First-principles data

- Ta4W5 [P-3m1]: AM05 volume 16.4 Å³ per atom
- Ba2MgIn3 [Cm], (001)-plane biaxial strain: +0.75%: HISS volume 33.3 Å³ per atom
- V4CP2N [P-3m1]: r2SCAN+SOC (remark: doubtful: it includes the strain energy of another functional's geometry) ΔH_f -0.90 eV per atom
- Sr4AgAs [P2/m], cell parameters taken from Ba4AgAs: HSE06+D3(BJ) calculated VBM–CBM gap 0.00 eV
- VRhSb [F-43m]: LDA average DOS within approximately ±0.2 eV of the Fermi level 0.905 states/eV per atom, mean Fermi velocity ⟨v_F⟩ 1.560 10⁵ m/s, degree of spin polarisation around E_F 97.84 %, largest single-site spin moment (m_max) 0.971 Bohr magnetons
- In2AlAs2Sb [I-4m2], at 4.5 gigapascals: r2SCAN (remark: without LO-TO splitting) highest phonon wavenumber at q = 0 (without LO–TO splitting) 350 cm-1
- MnNi3 [R-3m]: HSE12 calculated VBM–CBM gap 0.00 eV; vs experiment: MnNi3 (ordered fcc, Pm-3m): band gap 0 eV (metallic, no gap)
- LuSc3O6 [R-3]: WC calculated VBM–CBM gap 3.99 eV
- NaSrSCl [R3m]: HSE06 (remark: doubtful: it includes the strain energy of another functional's geometry) ΔH_f -2.02 eV per atom
- TaRuPtCu [Pmmm]: r2SCAN average DOS within approximately ±0.2 eV of the Fermi level 0.183 states/eV per atom, mean Fermi velocity ⟨v_F⟩ 5.170 10⁵ m/s, ħω_p (directional average) 3.397 eV, direction-averaged resistivity scaling figure of merit (ρ_0λ) 29.49 10⁻¹⁶ Ω m²
- ordered Mo1.5W0.5N [Pmm2], uniaxial strain ε = -1% along [001]: r2SCAN softest optical mode frequency at q = 0 (negative if unstable) 129.5 cm-1
- WO2 [Fm-3m], +1% (001) biaxial strain, out-of-plane dimension fixed: MS2 average DOS within approximately ±0.2 eV of the Fermi level 1.535 states/eV per atom, mean Fermi velocity ⟨v_F⟩ 1.909 10⁵ m/s
- ScSF [P4/nmm]: r2SCAN+D3(BJ)-ATM+SOC volume 13.6 Å³ per atom
- Cu2GaAlSe3S [P1]: PET-OMat-S (machine-learned potential) G_VRH 29.46 GPa, Young's modulus E in the Hill approximation 76.90 GPa, maximum zone-centre vibrational frequency of the computational cell 391.4 cm-1, mixing enthalpy with respect to I-4 Cu2GaAlSe4 and I-4 Cu2GaAlS4 3.628 meV/atom, Poisson's ratio (Hill) 0.305, longitudinal wave speed c_L in a polycrystal 4.694 km s⁻¹
- Ca2Ga2Al2Se7S [Pm]: PBEsol (remark: doubtful) harmonic average of the effective mass of holes over crystal directions 1.087 m₀
- Ru2PtNi [Pmmm]: PET-OMAD-S (machine-learned potential) bulk elastic modulus 286 GPa